Q: What does DFT-HSE06 give for an O vacancy with added 2 H near the interface of amorphous Al2O3 on amorphous InGaZnO4 (0.7 Å into the amorphous InGaZnO4 from interface 2) (remark: one site in one model; a lower structure may be missing; the passivant doesn't stay bonded at the defect; an unsure charge correction; its depth differs with its charge; not checked against measurements)?
A: The passivation reaction energy referenced to H2 molecules, with the Fermi level at mid-gap of amorphous InGaZnO4 (negative = exothermic) is -4.18 eV.

Task: estimate the HISS result for an N dangling bond (backed by three Ga) with added H near the interface of Al2SiO5 on GaN(0001) (d = 1.2 Å into GaN, interface 2: N-polar GaN(000-1)/Al2SiO5) (remark: one site in one model; a lower structure may be missing; not checked against measurements).
Answer: E_pass (vs. H2 molecules, E_F at GaN midgap, exothermic if negative) -2.40 eV

Q: What does DFT-HSE06 give for a Si dangling bond (backed by three Si, a centre of the Pb family) with added H near the interface of SiO2 layer on Si(110) (0.9 Å on the silicon side of interface no. 2) (remark: one site in one model; a lower structure may be missing; this method missed its lab check)?
A: The ΔE_rxn for passivation (ref. molecular H2, E_F at Si midgap, neg. = exothermic) is -1.03 eV.

Task: estimate the HISS result for complex of one oxygen vacancy and 2 hydrogen atoms near the a-Al2O3/a-In3GaZn2O8 interface (in the amorphous Al2O3, 0.4 Å away from interface 1) (remark: one site in one model; a lower structure may be missing; the passivant doesn't stay bonded at the defect; not checked against measurements).
Answer: passivation reaction energy referenced to H2 molecules, with the Fermi level at mid-gap of amorphous In3GaZn2O8 (negative = exothermic) -3.13 eV

Q: What does DFT-HSE06 give for Mg_Ga with added H near the a-HfO2/a-InGa3Zn2O8 interface (in the amorphous InGa3Zn2O8, 2.9 Å away from interface 1) (remark: one site in one model; not checked against measurements)?
A: The passivation reaction energy referenced to H2 molecules, with the Fermi level at mid-gap of amorphous InGa3Zn2O8 (negative = exothermic) is -2.54 eV.

Q: What does HISS give for W_In with added H near the a-HfO2/a-In3GaZn2O8 interface (in the amorphous In3GaZn2O8, 6.6 Å away from interface 1) (remark: one site in one model; not checked against measurements)?
A: The passivation reaction energy referenced to H2 molecules, with the Fermi level at mid-gap of amorphous In3GaZn2O8 (negative = exothermic) is -1.48 eV.

Q: What does DFT-HSE06 give for complex of one oxygen vacancy and 2 hydrogen atoms near the a-HfO2/a-InGaZn4O7 interface (in the amorphous InGaZn4O7, 6.7 Å away from interface 1) (remark: one site in one model; a lower structure may be missing; the passivant doesn't stay bonded at the defect; includes a wider rearrangement of the stack; not checked against measurements)?
A: The passivation reaction energy referenced to H2 molecules, with the Fermi level at mid-gap of amorphous InGaZn4O7 (negative = exothermic) is -2.27 eV.

Task: estimate the DFT-r2SCAN result for a Si dangling bond (backed by one Ge, one O and one Si) with added H near the interface of HfO2/SiO2 on Si0.75Ge0.25(001) strained to Si (0.6 Å into the Si0.75Ge0.25 from interface 1, the upper (001) face of Si0.75Ge0.25 against SiO2) (remark: one site in one model; a lower structure may be missing; the same calculation in HSE06 missed its lab check).
Answer: E_pass (vs. H2 molecules, E_F at Si0.75Ge0.25 midgap, exothermic if negative) -1.21 eV

Q: What does DFT-r2SCAN give for V_O with added H near the a-SiO2/a-InGaZnO4 interface (in the amorphous InGaZnO4, 1.3 Å away from interface 1) (remark: one site in one model; a lower structure may be missing; the passivant doesn't stay bonded at the defect; includes a wider rearrangement of the stack; not checked against measurements)?
A: The passivation reaction energy referenced to H2 molecules, with the Fermi level at mid-gap of amorphous InGaZnO4 (negative = exothermic) is -1.59 eV.

Task: estimate the DFT-HSE06 result for Sn on Zn's site with added H near the interface of amorphous Al2O3 on amorphous InGaZn4O7 (0.3 Å into the amorphous InGaZn4O7 from interface 1) (remark: one site in one model; its depth differs with its charge; not checked against measurements).
Answer: passivation reaction energy referenced to H2 molecules, with the Fermi level at mid-gap of amorphous InGaZn4O7 (negative = exothermic) -1.32 eV

Task: estimate the DFT-r2SCAN result for Ge_In with added H near the a-HfO2/a-In2O3 interface (in the amorphous In2O3, 3.1 Å away from interface 1) (remark: one site in one model; includes a wider rearrangement of the stack; not checked against measurements).
Answer: passivation reaction energy referenced to H2 molecules, with the Fermi level at mid-gap of amorphous In2O3 (negative = exothermic) -1.91 eV

Q: What does HISS give for C on Si's site with added H near the interface of SiO2 on the polar faces of 4H-SiC (5.8 Å into the 4H-SiC from interface 1, the Si face, (0001), of 4H-SiC against SiO2) (remark: one site in one model; the passivant doesn't stay bonded at the defect; not checked against measurements)?
A: The passivation energy E_pass vs. H2 molecules at E_F = E_v + E_g/2 of 4H-SiC (exothermic if negative) is 0.21 eV.

Task: estimate the HISS result for an N dangling bond (backed by three Si) with added H near the interface of Si3N4 on Si(111) (in the amorphous Si3N4, 5.1 Å away from interface 1) (remark: one site in one model; a lower structure may be missing; not checked against measurements).
Answer: ΔE_rxn for passivation (ref. molecular H2, E_F at Si midgap, neg. = exothermic) -0.71 eV

Task: estimate the HISS result for a vacant O site with hydrogen introduced, located close to where amorphous Al2O3 meets the (001) face of bixbyite In2O3 (in the amorphous Al2O3, 1.9 Å away from interface 1) (remark: one site in one model; includes a wider rearrangement of the stack; a lower structure may be missing; the passivant doesn't stay bonded at the defect; its depth differs with its charge; not checked against measurements).
Answer: energy change on passivation, with atoms drawn from or returned to molecular H2 and the Fermi energy at the bandgap center of bixbyite-phase In2O3 (negative if energy is released) -2.69 eV

Task: estimate the DFT-HSE06 result for an N dangling bond (backed by three Ga) with added H near the interface of SiO2 on the polar faces of Al0.25Ga0.75N (d = 1.1 Å into Al0.25Ga0.75N, interface 2: N-polar Al0.25Ga0.75N(000-1)/SiO2) (remark: one site in one model; a lower structure may be missing; not checked against measurements).
Answer: E_pass (vs. H2 molecules, E_F at Al0.25Ga0.75N midgap, exothermic if negative) -2.70 eV

Task: estimate the DFT-HSE06 result for a Ge dangling bond (Ge_3≡Ge•) with added H near the SiO2/Ge(001) interface (0.7 Å on the germanium side of interface no. 1) (remark: one site in one model; a lower structure may be missing; not checked against measurements).
Answer: ΔE_rxn for passivation (ref. molecular H2, E_F at Ge midgap, neg. = exothermic) -0.46 eV

Task: estimate the HISS result for an O dangling bond (backed by one Si) with added H near the interface of SiO2 on Si0.75Ge0.25(110) strained to Si (5.8 Å into the amorphous SiO2 from interface 1) (remark: one site in one model; a lower structure may be missing; the same calculation in HSE06 missed its lab check).
Answer: E_pass (vs. H2 molecules, E_F at Si0.75Ge0.25 midgap, exothermic if negative) -2.21 eV

Task: estimate the DFT-HSE06 result for an N dangling bond (backed by three Ga) with added H near the interface of SiO2 on the polar faces of GaN (1.0 Å into the GaN from interface 2, the N face, (000-1), of GaN against SiO2) (remark: one site in one model; a lower structure may be missing; not checked against measurements).
Answer: E_pass (vs. H2 molecules, E_F at GaN midgap, exothermic if negative) -2.65 eV